First-principles data

Within r2SCAN, the In₈Au(100) surface in I4/mmm, #139 (9.8 Å thick layer) is found to have an average nearest-neighbor distance ⟨dNN⟩ of 3.013 Å, a slab thickness between the outermost nuclei of 8.088 Å and a shortest interatomic distance d_min of 2.934 Å.
The (010) surface of AgCuO2 in P21/c (9.8 Å film) was studied in r2SCAN, where its average nearest-neighbor distance ⟨dNN⟩ equals 1.896 Å, its slab thickness between the outermost nuclei equals 9.098 Å and its shortest interatomic distance d_min equals 1.747 Å.
A 2D sheet of RhPoBr in C2/m, #12 (layer count 1) was studied in HSE06+D3, where its average nearest-neighbor distance ⟨dNN⟩ equals 2.633 Å, its thickness between the outermost atoms equals 2.922 Å, its unit-cell parameter a equals 3.777 Å and its lattice parameter b equals 6.792 Å.
Within PBEsol, the AuRh₂Hf₂(100) surface in P4/mbm, #127 (3.7 Å thick layer) is found to have an average nearest-neighbor distance ⟨dNN⟩ of 2.657 Å, a slab thickness between the outermost nuclei of 2.686 Å and a shortest interatomic distance d_min of 2.608 Å.
Within r2SCAN, the AlCuZr(11-20) surface in P-6m2, #187 (6.3 Å thick layer) is found to have an average nearest-neighbor distance ⟨dNN⟩ of 2.567 Å, a slab thickness between the outermost nuclei of 4.438 Å and a shortest interatomic distance d_min of 2.392 Å.
Within r2SCAN, the (001) surface of mcbirneyite (copper(II) orthovanadate) (6.1 Å thick layer) is found to have an average nearest-neighbor distance ⟨dNN⟩ of 1.751 Å, a slab thickness between the outermost nuclei of 4.654 Å and a shortest interatomic distance d_min of 1.681 Å.
A slab model of the (001) surface of Sn₂Ag₂Ba₃ (thickness: approx. 8 Å, indexing: ordered cell, substitution: Si for outermost Sn) was studied in PBEsol, where its average nearest-neighbor distance ⟨dNN⟩ equals 2.811 Å, its thickness between the outermost atoms equals 5.631 Å and its nearest-neighbour distance from a substitution site to the rest of the slab equals 2.386 Å.
A (110) film of WIr2Al (about 10 Å thick, with Ni for the outermost Al) was studied in PBEsol, where its average nearest-neighbor distance ⟨dNN⟩ equals 2.567 Å, its thickness between the outermost atoms equals 8.112 Å and its nearest-neighbour distance from a substitution site to the rest of the slab equals 2.612 Å.
the ordered YIn₀.₂Al₀.₈(110) surface in P4/mmm, #123 (7.6 Å thick layer) was studied in r2SCAN, where its average nearest-neighbor distance ⟨dNN⟩ equals 3.128 Å, its slab thickness between the outermost nuclei equals 5.446 Å and its shortest interatomic distance d_min equals 3.073 Å.
the Sc₆S₅(110) surface in C2/m, #12 (5.2 Å thick layer) was studied in r2SCAN, where its average nearest-neighbor distance ⟨dNN⟩ equals 2.488 Å, its slab thickness between the outermost nuclei equals 3.908 Å and its shortest interatomic distance d_min equals 2.424 Å.
the tetragonal barium dioxide(100) surface (3.8 Å thick layer) was studied in HSE06, where its average nearest-neighbor distance ⟨dNN⟩ equals 1.818 Å, its slab thickness between the outermost nuclei equals 1.789 Å and its shortest interatomic distance d_min equals 1.475 Å.
Within r2SCAN, the WTa₂O₆(001) surface in P4₂/mnm, #136 (8.5 Å thick layer) is found to have an average nearest-neighbor distance ⟨dNN⟩ of 1.970 Å, a slab thickness between the outermost nuclei of 7.081 Å and a shortest interatomic distance d_min of 1.897 Å.